formula  space group  system  functional  remark  result  observed
MnFeP2  Pmn21  (010) surface, 10.4 Å film  DFT (PBEsol)  -  magnetic moment 0.48 μB/atom  -
H2CdO2  P-3m1  In substituting for Cd, under +1% of biaxial strain in the (0001) plane (on the ordered crystal's own axes), 1 in 6  DFT-LDA  -  energy of substitution -0.30 eV  -
zinc-blende SiGe  No. 216  -  r2SCAN meta-GGA  -  maximum phonon frequency at Γ (simulation cell) 414.3 1/cm  -
PbSi4Ge5  No. 8  -  LAK  -  density of electronic states g(E) within roughly 0.4 eV on either side of the Fermi level 0.106 states/eV per atom  -
MoSSe  No. 156  2D slab, thickness of 4 layers  PBE+D3(BJ)  -  cleavage energy E_cl 0.56 J m⁻²  -
KO4Cl  -  (001) film, about 7 Å thick, with S for the outermost O  HSE06@PBE  -  theoretical VBM–CBM gap 3.58 eV  -
HfZrN2  No. 123  (110)-oriented surface, 11.3 Å thick film  DFT (PBE)  doubtful: it includes the strain energy of another functional's geometry  specific surface energy 1.32 J m⁻²  -
AlAs  -  (11-20) film, about 9 Å thick, with Sb for the outermost As  DFT (PBE)  -  density of electronic states g(E) within roughly 0.2 eV on either side of the Fermi level 0.269 states/eV per atom  -
Y2TaNbO8  C2  neutral O vacancy (site 2 of 4), 24-atom cell  DFT (PBE)  -  average outward displacement of the defect's nearest neighbors 0.009 Å; maximum atomic displacement in the host lattice 0.094 Å  -
Mg2CuZnO4  No. 47  -  DFT (PBEsol)  -  Cu–neighbour distance averaged over the 6 closest atoms 2.116 Å  -
L12 TiPd3  No. 221  (111)-oriented surface, 8.9 Å thick film  DFT (PBE)  -  workfunction 4.97 eV  -
C11b FeAl2  -  (110)-oriented surface, 10.5 Å thick film  DFT (PBEsol)  doubtful  average nearest-neighbour interatomic distance 2.446 Å; distance between the top and bottom atomic planes of the slab 8.509 Å; minimum interatomic distance 2.412 Å  -
KF  Fm-3m  (001) surface, 8.1 Å film  DFT (PBEsol)  -  valence band maximum below the vacuum level 5.79 eV  KF (Fm-3m): ionisation energy 10.44 eV (photoelectric threshold)
cotunnite (PbCl2)  No. 62  (100)-oriented surface, 15.1 Å thick film  DFT (PBEsol)  -  average nearest-neighbour interatomic distance 2.794 Å; distance between the top and bottom atomic planes of the slab 14.18 Å; minimum interatomic distance 2.582 Å  -
RuNiSi2  No. 31  (010)-oriented surface, 5.5 Å thick film  DFT (PBE)  -  specific surface energy 2.63 J m⁻²  -
WMoSi4  No. 12  neutral Mo on the W site (MoW), 36-atom cell, chemical potentials of the pure elements  rSCAN  doubtful: it includes the strain energy of another functional's geometry  formation energy E_f -0.47 eV  -